Computed values

AlInO3 (space group I4/mcm) was studied in DFT (PBE), where its formation enthalpy equals -2.07 eV/atom.
ordered Ta0.2Nb0.8C (space group R-3m) was studied in PET-OMat-S (machine-learned potential), where its minimum optical phonon frequency ω_min at the Γ point (imaginary modes negative) equals 83.02 cm-1.
Ba2YGaS5 (space group Cmc21) (-0.5% biaxial strain in the (010) plane) was studied in hybrid DFT (HSE06), where its theoretical minimum direct energy gap equals 2.750 eV.
Within DFT (PBEsol), an atomically thin sheet of BiSb3S6 is found to have an ionization potential (IP) of 5.85 eV.